First-principles data

Crystal  System  Functional  Remark  Result
N on O's site with added F near the interface of amorphous SiO2 on amorphous InGaZnO4 (model 2)  6.4 Å from interface 1 on the amorphous InGaZnO4 side  HISS  one site in one model; a metastable level in HSE06; includes a wider rearrangement of the stack; the same calculation in HSE06 missed its lab check  transition level above valence band of amorphous InGaZnO4 (+2/+1) 1.34 eV
O vacancy near the amorphous Al2O3/amorphous InGaZnO4 interface  mixed Al/In coordination (2 Al, 1 In), 2.0 Å inside a-Al2O3 from interface 1  r²SCAN  one site in one model; one charge is only metastable; a lower structure may be missing; the same calculation in HSE06 missed its lab check  transition level above valence band of amorphous InGaZnO4 (+2/+1) 2.47 eV; transition level above valence band of amorphous InGaZnO4 (+2/0) 2.01 eV